Q: What does PBEsol ΔSCF on r2SCAN geometries give for the F interstitial adjacent to In on a lattice site (F_i–In_Si) in silicon (charge 0, atom: In with 1 F at 2.16 Å and 3 Si at 2.48 to 2.50 Å, part of the defect) (remark: such values missed their lab check, which had only other elements; one k-point can split like atoms by about 0.3 eV)?
A: The core-level In 3d binding-energy shift (relative to In on Si's site at charge -1) is 0.83 eV.

Q: What does LAK ΔSCF on r2SCAN geometries give for an In atom (neighbours O at 2.06, 2.07, 2.11, 2.19 and 2.26 Å; nearest metal Ga at 3.04 Å) in amorphous ternary oxide containing indium and gallium in a mole ratio of 3 to 1 (defect-free, quenched sample 4) (remark: not checked against measurements; a learned potential made the glass)?
A: The core-level In 3d binding-energy shift (relative to its element's mean in the defect-free film) is 0.14 eV.

Task: estimate the LAK ΔSCF on r2SCAN geometries result for an In atom (with a share of the trapped electrons; neighbours O at 2.15, 2.15, 2.22 and 2.30 Å; nearest metal In at 2.98 Å; 1.91 Å from the defect) at an O vacancy (charge 0; the missing O was bonded to 4 In; nearest metals In at 1.7 Å, In at 1.9 Å, In at 2.4 Å, In at 2.7 Å and In at 3.5 Å) in amorphous In-Ga-Zn oxide (In:Ga:Zn = 4:1:1) (remark: not checked against measurements; a learned potential made the glass).
Answer: core-level In 3d binding-energy shift (relative to its element's mean in the defect-free film) -0.26 eV

Task: estimate the LAK ΔSCF on r2SCAN geometries result for an In atom (neighbours O at 1.97, 2.04, 2.07 and 2.23 Å; nearest metal In at 3.16 Å; 2.47 Å from the defect) at an O vacancy (charge +2; the missing O was bonded to 2 In and 1 Zn; nearest metals In at 2.5 Å, In at 2.5 Å, Zn at 2.6 Å, Ga at 2.7 Å and Ga at 3.4 Å) in amorphous multicomponent oxide with In, Ga and Zn cations in a mole ratio of 2:1:1 (remark: not checked against measurements; a learned potential made the glass; without the cell's charged background, about 0.2 eV higher per unit of positive charge).
Answer: core-level In 3d binding-energy shift (relative to its element's mean in the defect-free film) 0.47 eV

Task: estimate the HSE06 ΔSCF result for an In atom (bonded to 6 O at 2.07 to 2.32 Å; 2.0 Å into the amorphous InGaZnO4 from the interface) in a stack of amorphous SiO2 on amorphous InGaZnO4 (remark: atoms' shifts narrowly missed their lab check; one small model of the interface).
Answer: core-level In 3d binding-energy shift (relative to the mean line inside the amorphous InGaZnO4) -0.25 eV

Task: estimate the r2SCAN ΔSCF result for a random atom in amorphous multicomponent oxide with In, Ga and Zn cations in a mole ratio of 3:1:2 (defect-free) (remark: not checked against measurements; a learned potential made the glass).
Answer: core-level In 3d binding-energy shift (relative to its element's mean in the defect-free film, mean over 14 sites) -0.01 eV, core-level In 3d binding-energy shift (relative to its element's mean in the defect-free film, lowest of 14 sites) -0.34 eV, core-level In 3d binding-energy shift (relative to its element's mean in the defect-free film, highest of 14 sites) 0.29 eV, scatter (1σ) of the core-level In 3d binding-energy shift (over 14 sites) 0.21 eV, core-level In 3d binding-energy shift (relative to its element's mean in the defect-free film, mean over the 10 sites where it's bonded to 5 O) 0.03 eV and core-level In 3d binding-energy shift (relative to its element's mean in the defect-free film, mean over the 4 sites where it's bonded to 6 O) -0.12 eV

Q: What does r2SCAN ΔSCF give for an In atom (with a share of the trapped electrons; neighbours O at 2.12, 2.34, 2.34, 2.40 and 2.43 Å; nearest metal In at 2.93 Å; 4.24 Å from the defect) at interstitial H (charge -1; as a hydroxyl; nearest metals Ga at 2.5 Å, In at 2.6 Å, Ga at 2.8 Å, In at 3.2 Å and In at 3.3 Å) in amorphous In-Ga oxide (In:Ga = 1:1) (remark: not checked against measurements; a learned potential made the glass; metals trap two of the electrons, and in HSE06 such forms are almost never as stable as charge +1; without the cell's charged background, about 0.2 eV higher per unit of positive charge)?
A: The core-level In 3d binding-energy shift (relative to its element's mean in the defect-free film) is -0.35 eV.

Q: What does LAK ΔSCF on r2SCAN geometries give for an In atom (with a share of the trapped electrons; neighbours O at 2.08, 2.13 and 2.14 Å; nearest metal In at 2.66 Å; 4.4 Å from the defect) at interstitial H (charge -1; as a hydroxyl; nearest metals Zn at 2.2 Å, Zn at 2.3 Å, In at 2.5 Å, Zn at 2.7 Å and Zn at 2.9 Å) in amorphous multicomponent oxide with In, Ga and Zn cations in a mole ratio of 1:1:4 (remark: not checked against measurements; a learned potential made the glass; metals trap two of the electrons, and in HSE06 such forms are almost never as stable as charge +1; includes a lasting rearrangement of the glass; without the cell's charged background, about 0.2 eV higher per unit of positive charge)?
A: The core-level In 3d binding-energy shift (relative to its element's mean in the defect-free film) is -0.32 eV.

Task: estimate the HSE06 ΔSCF on r2SCAN geometries result for the H interstitial adjacent to an As-site vacancy (H_i–V_As) in CuAu-I ordered InGaAs2 (In and Ga in alternate (001) planes (the real alloy is mostly random), charge +2, atom: In with 1 H at 2.02 Å and 3 As at 2.61 to 2.66 Å, 2.0 Å from the defect) (remark: such values missed their lab check, which had only other elements; one k-point can split like atoms by about 0.3 eV).
Answer: core-level In 3d binding-energy shift (relative to the perfect crystal) 0.73 eV

Task: estimate the r2SCAN ΔSCF result for an In atom (with a share of the trapped electrons; neighbours O at 2.17 and 2.22 Å; nearest metal Zn at 3.21 Å; 3.54 Å from the defect) at interstitial H (charge -1; as a hydroxyl; nearest metals Ga at 2.4 Å, Ga at 2.5 Å, Zn at 2.5 Å, Zn at 3.2 Å and In at 3.4 Å) in reduced-density amorphous InGaZnO4 (ρ = 4.75 g cm⁻³) (remark: not checked against measurements; a learned potential made the glass; metals trap two of the electrons, and in HSE06 such forms are almost never as stable as charge +1; includes a lasting rearrangement of the glass; without the cell's charged background, about 0.2 eV higher per unit of positive charge).
Answer: core-level In 3d binding-energy shift (relative to its element's mean in the defect-free film) -0.57 eV

Q: What does HSE06 ΔSCF on r2SCAN geometries give for Rh at the In position (RhIn) in bixbyite indium oxide (Ia-3, No. 206) (charge 0, on the In site with 6 O at 2.18 Å, atom: In with 6 O at 2.14 to 2.22 Å, 3.3 Å from the defect) (remark: such values missed their lab check, which had only other elements)?
A: The core-level In 3d binding-energy shift (relative to the same site in the perfect crystal) is -0.09 eV and the core-level In 3d binding-energy shift (relative to the mean over In's sites in the perfect crystal) is -0.07 eV.

Q: What does LAK ΔSCF on r2SCAN geometries give for an In atom (neighbours O at 2.10, 2.14, 2.15 and 2.29 Å; H at 1.85 Å; nearest metal Ga at 3.08 Å; 1.85 Å from the defect) at an O vacancy holding one H (charge +1; as H on metal; the missing O was bonded to 2 In and 2 Ga; nearest metals Ga at 1.8 Å, Ga at 2.2 Å, In at 2.3 Å, In at 2.7 Å and Ga at 3.5 Å) in amorphous In-Ga oxide (In:Ga = 1:2) (remark: not checked against measurements; a learned potential made the glass; includes a lasting rearrangement of the glass; without the cell's charged background, about 0.2 eV higher per unit of positive charge)?
A: The core-level In 3d binding-energy shift (relative to its element's mean in the defect-free film) is 0.17 eV.